Calculated properties

DFT (r2SCAN) run on MgPt12B4 (Im-3) finished: Pt-5d N(EF) per eV per Pt atom = 0.45, B-2p N(EF) per eV per B atom = 0.14
r²SCAN+rVV10 run on C₉H₁₀NO₁₂Tb (P1̄) finished: mean Bader basin volume V_Bader of N = 12.2 Å3, mean Bader basin volume V_Bader of H = 2.2 Å3, mean Bader basin volume V_Bader of Tb = 13.2 Å3, mean Bader basin volume V_Bader of C = 7.1 Å3, mean Bader basin volume V_Bader of O = 16.8 Å3